According to r²SCAN, an O atom (bonded to 4 Zn; to 5 Zn without the defect; 2.78 Å from the defect) at interstitial H (charge -1; as a hydroxyl; nearest metals Ga at 2.4 Å, Zn at 2.5 Å, Ga at 2.7 Å, In at 2.9 Å and Zn at 3.0 Å) in reduced-density amorphous InGaZnO4 (ρ = 5.53 g cm⁻³) (remark: not checked against measurements; a learned potential made the glass; metals trap two of the electrons, and in HSE06 such forms are almost never as stable as charge +1; includes a lasting rearrangement of the glass; without the cell's charged background, about 0.2 eV higher per unit of positive charge; with the core hole its sign may differ) has an O 1s binding energy shift without final-state effects, relative to the O average in the defect-free film of -0.43 eV and an O 1s BE shift (initial state only, same atom, defective minus pristine) of -0.81 eV.
According to r²SCAN, an O atom (bonded to 1 In, 1 Ga and 1 Zn; 1.81 Å from the defect) at interstitial H (charge +1; as a hydroxyl; nearest metals Ga at 2.4 Å, Ga at 2.6 Å, In at 2.8 Å, Zn at 3.1 Å and In at 3.3 Å) in amorphous oxide with a metal composition of In:Ga:Zn = 1:1:2 (remark: not checked against measurements; a learned potential made the glass; without the cell's charged background, about 0.2 eV higher per unit of positive charge; with the core hole its sign may differ) has an O 1s binding energy shift without final-state effects, relative to the O average in the defect-free film of 0.07 eV and an O 1s BE shift (initial state only, same atom, defective minus pristine) of 0.32 eV.
At the r²SCAN level, an O atom (of a hydroxyl; neighbours Ga at 1.89 Å (which has 4 O), Ga at 2.19 Å (5 O); H at 0.999 Å; 1.0 Å from the defect) at an O vacancy holding two H (charge +2; as one H on metal and a hydroxyl; the missing O was bonded to 1 In, 2 Ga and 1 Zn; nearest metals Ga at 1.7 Å, Ga at 2.2 Å, In at 2.4 Å, Zn at 2.5 Å and Zn at 3.6 Å) in amorphous oxide with a metal composition of In:Ga:Zn = 1:2:1 (remark: not checked against measurements; a learned potential made the glass; without the cell's charged background, about 0.2 eV higher per unit of positive charge; with the core hole its sign may differ) shows an O 1s binding energy shift without final-state effects, relative to the O average in the defect-free film of 0.44 eV and an O 1s BE shift (initial state only, same atom, defective minus pristine) of 0.67 eV.
According to r²SCAN, an O atom (bonded to 4 Zn; 3.13 Å from the defect) at an O vacancy (charge 0; the missing O was bonded to 4 Zn; nearest metals Zn at 1.6 Å, Zn at 1.7 Å, Zn at 1.7 Å, Zn at 1.9 Å and Zn at 3.7 Å) in amorphous ternary oxide containing gallium and zinc in a mole ratio of 1 to 5 (remark: not checked against measurements; a learned potential made the glass; with the core hole its sign may differ) has an O 1s binding energy shift without final-state effects, relative to the O average in the defect-free film of -0.04 eV and an O 1s BE shift (initial state only, same atom, defective minus pristine) of -0.01 eV.
According to r²SCAN, an O atom (bonded to 1 In and 3 Zn; 3.05 Å from the defect) at interstitial H (charge +1; as a hydroxyl; nearest metals Zn at 2.5 Å, Zn at 2.5 Å, In at 2.7 Å, In at 2.9 Å and Zn at 3.1 Å) in amorphous ternary oxide containing indium and zinc in a mole ratio of 1 to 2 (remark: not checked against measurements; a learned potential made the glass; includes a lasting rearrangement of the glass; without the cell's charged background, about 0.2 eV higher per unit of positive charge; with the core hole its sign may differ) has an O 1s binding energy shift without final-state effects, relative to the O average in the defect-free film of 0.81 eV and an O 1s BE shift (initial state only, same atom, defective minus pristine) of 0.14 eV.
At the r²SCAN level, an O atom (bonded to 4 In and 1 Zn; 3.77 Å from the defect) at interstitial H (charge +1; as a hydroxyl; nearest metals In at 2.7 Å, Ga at 2.7 Å, In at 2.7 Å, In at 2.8 Å and In at 2.9 Å) in amorphous oxide with a metal composition of In:Ga:Zn = 4:1:1 (remark: not checked against measurements; a learned potential made the glass; without the cell's charged background, about 0.2 eV higher per unit of positive charge; with the core hole its sign may differ) shows an O 1s binding energy shift without final-state effects, relative to the O average in the defect-free film of 0.12 eV and an O 1s BE shift (initial state only, same atom, defective minus pristine) of 0.10 eV.
According to r²SCAN, an O atom (bonded to 4 In; 3.06 Å from the defect) at interstitial H (charge -1; as a hydroxyl; nearest metals In at 2.7 Å, In at 2.8 Å, In at 2.8 Å, In at 2.8 Å and In at 2.9 Å) in amorphous ternary oxide containing indium and zinc in a mole ratio of 5 to 1 (remark: not checked against measurements; a learned potential made the glass; metals trap two of the electrons, and in HSE06 such forms are almost never as stable as charge +1; includes a lasting rearrangement of the glass; without the cell's charged background, about 0.2 eV higher per unit of positive charge; with the core hole its sign may differ) has an O 1s binding energy shift without final-state effects, relative to the O average in the defect-free film of 0.39 eV and an O 1s BE shift (initial state only, same atom, defective minus pristine) of 0.14 eV.
According to r²SCAN, an O atom (bonded to 1 In, 1 Ga and 1 Zn; 2.66 Å from the defect) at interstitial H (charge +1; as a hydroxyl; nearest metals Ga at 2.4 Å, In at 2.6 Å, In at 2.6 Å, Zn at 2.7 Å and Zn at 2.9 Å) in amorphous In-Ga-Zn oxide (In:Ga:Zn = 1:3:6) (remark: not checked against measurements; a learned potential made the glass; without the cell's charged background, about 0.2 eV higher per unit of positive charge; with the core hole its sign may differ) has an O 1s binding energy shift without final-state effects, relative to the O average in the defect-free film of -0.40 eV and an O 1s BE shift (initial state only, same atom, defective minus pristine) of 0.28 eV.
At the r²SCAN level, an O atom (bonded to 1 In, 1 Ga and 1 Zn; 3.22 Å from the defect) at an O vacancy holding one H (charge +1; as H on metal; the missing O was bonded to 2 In and 2 Zn; nearest metals Zn at 1.8 Å, Zn at 2.0 Å, In at 2.3 Å, In at 2.6 Å and Ga at 3.4 Å) in amorphous In-Ga-Zn oxide (In:Ga:Zn = 2:1:1) (remark: not checked against measurements; a learned potential made the glass; without the cell's charged background, about 0.2 eV higher per unit of positive charge; with the core hole its sign may differ) shows an O 1s binding energy shift without final-state effects, relative to the O average in the defect-free film of -0.09 eV and an O 1s BE shift (initial state only, same atom, defective minus pristine) of -0.03 eV.
According to r²SCAN, an O atom (bonded to 3 In and 1 Zn; 2.78 Å from the defect) at interstitial H (charge -1; as H on metal; nearest metals In at 1.8 Å, Zn at 1.8 Å, In at 2.8 Å, Zn at 2.8 Å and Zn at 3.0 Å) in amorphous oxide with a metal composition of In:Ga:Zn = 3:1:2 (remark: not checked against measurements; a learned potential made the glass; usually not the lowest form at this charge; includes a lasting rearrangement of the glass; without the cell's charged background, about 0.2 eV higher per unit of positive charge; with the core hole its sign may differ) has an O 1s binding energy shift without final-state effects, relative to the O average in the defect-free film of 0.11 eV and an O 1s BE shift (initial state only, same atom, defective minus pristine) of 0.25 eV.
At the r²SCAN level, an O atom (neighbours Ga at 1.94 Å (which has 6 O), Ga at 1.97 Å (5 O), In at 2.06 Å (5 O); 2.81 Å from the defect) at an O vacancy (charge 0; the missing O was bonded to 2 In and 1 Ga; nearest metals In at 2.2 Å, In at 2.3 Å, Ga at 2.9 Å, In at 3.0 Å and Zn at 3.4 Å) in amorphous In-Ga-Zn oxide (In:Ga:Zn = 2:3:1) (remark: not checked against measurements; a learned potential made the glass; it may ionize in a larger cell; with the core hole its sign may differ) shows an O 1s binding energy shift without final-state effects, relative to the O average in the defect-free film of -0.23 eV and an O 1s BE shift (initial state only, same atom, defective minus pristine) of 0.45 eV.
At the r²SCAN level, an O atom (bonded to 3 In and 1 Zn; 3.26 Å from the defect) at an O vacancy (charge 0; the missing O was bonded to 2 In and 2 Zn; nearest metals In at 1.4 Å, Zn at 1.8 Å, Zn at 2.6 Å, In at 2.6 Å and Zn at 3.1 Å) in amorphous In-Ga-Zn oxide (In:Ga:Zn = 5:1:3) (remark: not checked against measurements; a learned potential made the glass; with the core hole its sign may differ) shows an O 1s binding energy shift without final-state effects, relative to the O average in the defect-free film of 0.02 eV and an O 1s BE shift (initial state only, same atom, defective minus pristine) of 0.12 eV.